We ran HSE06+D3 on Cs₂NaLi₄SbTe₂ (P4/nmm) and found that its calculated smallest direct band-gap energy E_g,dir is 1.79 eV, its calculated band gap including spin-orbit coupling is 1.57 eV, its density ρ is 4.33 g/cm3 and its signed distance to the hull of all other phases (positive above) is 30 meV per atom.

When Bi2Ge3O9 (P63/m) is calculated with r²SCANh, the calculated smallest direct band-gap energy E_g,dir is 4.56 eV, the calculated band gap including spin-orbit coupling is 4.40 eV, the density ρ is 6.19 g/cm3 and the signed distance to the hull of all other phases (positive above) is 20 meV per atom.

When Cs₂AgTaTe₄ (Fddd) is calculated with hybrid DFT (HSE06), the calculated smallest direct band-gap energy E_g,dir is 2.34 eV and the calculated band gap including spin-orbit coupling is 2.09 eV.

We ran r²SCANh on Bi₃AlO₆ (Cmc2₁) and found that its calculated smallest direct band-gap energy E_g,dir is 4.11 eV, its calculated band gap including spin-orbit coupling is 3.22 eV, its density ρ is 8.22 g/cm3 and its signed distance to the hull of all other phases (positive above) is 95 meV per atom.

When CrTi₄O₁₁ (P2₁/m) is calculated with hybrid DFT (HSE06), the calculated smallest direct band-gap energy E_g,dir is 2.76 eV.